Task: estimate the PBEsol ΔSCF on r²SCAN+rVV10 geometries result for a surface Zn atom (bonded to 4 O, and to Cl of the adsorbate; 1.2 Å below the adsorbate-free surface's top heavy atom) beside reacted TaCl5 (split into Cl4Ta (on O and Zn) and Cl (on Zn)) on hydroxylated (0001) surface of wurtzite ZnO with 5.6 bridging OH groups per nm² (at a coverage of 0.92/nm²) (remark: its lab check passed, but had no case like this; the slab has an unscreened polarization field; the slab's own field lowers the top's lines by roughly 0.2 eV against the substrate's; other products may be lower).
Answer: binding energy offset of the zinc 2p3/2 photoemission peak from the substrate's own peak 0.21 eV